Computed values

In experiments on CuBr (F-43m), the electron mass is 0.28 m_e (from emission band temperature shift, exciton-electron collision emission). In experiments on CuBr (cubic (Td), F-43m), the electron mass is 0.25 m_e (single crystal). r2SCAN predicts that copper monobromide (CuBr) (P63/mmc, no. 194) has an effective mass of electrons in the (001) plane of 0.15 mₑ and a me* along c of 0.54 mₑ. r2SCAN predicts that K2Zr(NH2)6 (R-3c) has an effective mass of electrons in the (001) plane of 1.0 mₑ and a me* along c of 3.0 mₑ. r2SCAN predicts that yttrium dioxycarbonate (Y2O2(CO3)) (C2/c, no. 15) has a me*[100] of 0.87 mₑ, an effective electron mass in the b direction of 0.90 mₑ and an effective mass of electrons along the ab-plane normal of 3.9 mₑ. r2SCAN+U predicts that UMnMgO6 (P42nm, no. 102) has an effective mass of electrons in the (001) plane of 5.3 mₑ and a me* along c of 21 mₑ. r2SCAN+rVV10 predicts that RuHgRbBr6 (P312, no. 149) has an effective mass of electrons in the (001) plane of 2.9 mₑ and a me* along c of 22 mₑ. r2SCAN+U gives PuUCl6 (R-3, no. 148) an effective mass of electrons in the (001) plane of 9.4 mₑ and a me* along c of 6.8 mₑ. r2SCAN predicts that EuSiN2 (I-42d, no. 122) has an effective mass of electrons in the (001) plane of 1.2 mₑ and a me* along c of 1.0 mₑ. r2SCAN predicts that Cs2S2O6 (P63mc) has an effective mass of electrons in the (001) plane of 0.65 mₑ and a me* along c of 3.3 mₑ. r2SCAN gives BiCaSbO6 (P-31c, no. 163) an effective mass of electrons in the (001) plane of 0.43 mₑ and a me* along c of 0.66 mₑ. r2SCAN predicts that Hf3N4 (R-3m) has an effective mass of electrons in the (001) plane of 0.58 mₑ and a me* along c of 0.79 mₑ. r2SCAN gives calcium molybdenum oxide (CaMoO4) (C2/m, no. 12) an effective electron mass in the b direction of 2.0 mₑ, an electron effective mass at 17° from the a axis of 2.2 mₑ and an electron effective mass in a direction tilted 17 degrees from the perpendicular to the ab plane of 3.8 mₑ. r2SCAN+U gives FeMnBi2O6 (P1, no. 1) a me* along [110] of 1.0 mₑ, an electron effective mass in a direction tilted 2 degrees from the perpendicular to the ab plane of 10 mₑ and an electron effective mass along a direction 2° from [1−10] of 12 mₑ. r2SCAN predicts that Al3Ca6Si8N18 (P1, no. 1) has an electron effective mass along a direction 12° from [1−10] of 3.1 mₑ, an electron m* at 13° relative to the c axis of 12 mₑ and an electron effective mass along a direction 17° from [11−1] of 25 mₑ. r2SCAN+rVV10 predicts that C14H18BrNO4S (P21) has an effective electron mass in the b direction of 24 mₑ and an electron m* at 5° relative to the c axis of 27 mₑ. r2SCAN gives Bi2RhCoHf2 (Pm, no. 6) an electron effective mass at 5° from the normal to the bc plane of 1.0 mₑ, an effective electron mass in the b direction of 1.6 mₑ and an electron m* at 5° relative to the c axis of 2.3 mₑ. r2SCAN+U gives PbNiSe2O8 (R-3, no. 148) an effective mass of electrons in the (001) plane of 0.59 mₑ and a me* along c of 1.1 mₑ. r2SCAN+rVV10 gives C10H18CdN4O8 (C2/m) a me* along c of 2.3 mₑ, an effective electron mass in the b direction of 6.8 mₑ and an electron effective mass m* parallel to the reciprocal axis a* of 27 mₑ. r2SCAN predicts that dicesium sodium hexacyanocobaltate (Cs2NaCo(CN)6) (P21/c, no. 14) has an electron effective mass at 16° from the a axis of 30 mₑ, an effective electron mass in the b direction of 30 mₑ and an electron effective mass in a direction tilted 16 degrees from the perpendicular to the ab plane of 39 mₑ. r2SCAN+rVV10 gives AlS (P63/mmc) an effective mass of electrons in the (001) plane of 0.52 mₑ and a me* along c of 0.62 mₑ. r2SCAN+rVV10 predicts that K2Ge3Te5 (C2/m) has an effective electron mass in the b direction of 0.17 mₑ, an electron m* at 8° relative to the c axis of 0.29 mₑ and an electron effective mass at 8° from the normal to the bc plane of 1.5 mₑ. r2SCAN gives SrAl4Sb2O12 (I4/m) an effective mass of electrons in the (001) plane of 0.47 mₑ and a me* along c of 0.42 mₑ. r2SCAN+rVV10 gives AcI2F (R3m, no. 160) an effective mass of electrons in the (001) plane of 0.53 mₑ and a me* along c of 9.3 mₑ. r2SCAN+rVV10 predicts that C10H14CrN2NaO8 (C2/c, no. 15) has an electron effective mass at 6° from the a axis of 12 mₑ. r2SCAN predicts that LaBaF5 (P4/mmm, no. 123) has an effective mass of electrons in the (001) plane of 8.2 mₑ. r2SCAN+rVV10 gives TlNaIBr (R3m, no. 160) an effective mass of electrons in the (001) plane of 0.74 mₑ and a me* along c of 0.62 mₑ. r2SCAN gives CrBiPoO6 (P-31c, no. 163) an effective mass of electrons in the (001) plane of 1.6 mₑ and a me* along c of 1.8 mₑ. r2SCAN+U gives Cr2AlGaO6 (R3, no. 146) an effective mass of electrons in the (001) plane of 2.2 mₑ and a me* along c of 3.4 mₑ. r2SCAN+U predicts that Na2CoSe2O8 (P-1, no. 2) has an electron effective mass at 7° from the a axis of 0.58 mₑ, an effective electron mass at 12° to the b* axis of 0.65 mₑ and an electron m* at 17° relative to the c axis of 0.74 mₑ. r2SCAN+U+rVV10 predicts that CrRbBr3 (P-1, no. 2) has a conduction-band effective mass at 14° to the b direction of 1.9 mₑ and an electron effective mass in a direction tilted 14 degrees from the perpendicular to the ab plane of 4.3 mₑ. r2SCAN+rVV10 predicts that RbLiLaBr5 (C2/c) has a me* along c of 29 mₑ. r2SCAN+U+rVV10 predicts that TlCoCl4 (P-1) has a me* along [11−1] of 4.8 mₑ. r2SCAN+rVV10 predicts that InAsSe3S (P1, no. 1) has an electron effective mass in a direction tilted 14 degrees from the perpendicular to the ab plane of 0.62 mₑ, an electron effective mass along a direction 10° from [110] of 0.78 mₑ and an electron effective mass along a direction 11° from [1−10] of 0.82 mₑ.